First-principles data

Q: What does r2SCAN give for an Al vacancy near the interface of SiO2 on the polar faces of Al0.25Ga0.75N (5.8 Å into the Al0.25Ga0.75N from interface 1, the metal face, (0001), of Al0.25Ga0.75N against SiO2, at a site bonded to 4 N) (remark: one site in one model; one charge is only metastable; the defect moves or rebonds away from this site; not converged with the cell's size; an unsure charge correction; the same calculation in HSE06 missed its lab check)?
A: The transition level above valence band of Al0.25Ga0.75N (+4/+3) is -0.18 eV.